## hexagonal Ni2Mo3O8 [P6_3mc, #186], Bi incorporated on the Ni sublattice (6-fold site), 1 out of 4
HISS results
total spin moment ms of the cell: 5 μ_B

## rhombohedral In4Ga3Sb7 [R3, #146], Te incorporated on the Sb sublattice (site 2 of 3), 1 out of 14
HSE06 results
calculated largest Eg near the Fermi energy: 0.252 eV
calculated gap between the highest occupied and lowest unoccupied levels: 0.000 eV

## Nb2W2SeTe7 [P3m1], Sb substituting for Te (site 6 of 7), 1 in 21
PET-OMAD-S (machine-learned potential) results
remark: doubtful: it includes the strain energy of another functional's geometry
substitutional energy: 1.06 eV

## monoclinic TaMo7N8 [Cm, #8], neutral vacant Mo site (site 3 of 5), 32 atoms per supercell, pure elements as reference
HSE06 results
remark: doubtful: it includes the strain energy of another functional's geometry
formation enthalpy: 1.72 eV

## Ag2ZnSiS4 [Pmn21]
PBEsol results
electron effective mass m*: 0.19 m0

## monoclinic Ba4Au5Ge3 [Cm, #8], neutral vacant Ba site (next to 6 Au, 1 Ba and 6 Ge), 36-atom supercell
r2SCAN results
D(E) averaged from about 0.4 eV below to about 0.4 eV above EF: 0.388 states/eV per atom

## triclinic TaTe4I [P-1, #2], ultrathin sheet, thickness of 2 layers
HSE06+D3 results
calculated lowest direct bandgap: 0.992 eV

## SnGe9 [I-4m2], neutral Ge vacancy (site 5 of 5), 30-atom cell
GFN1-xTB (tight binding) results
D(E) averaged from about 0.4 eV below to about 0.4 eV above EF: 0.292 states/eV per atom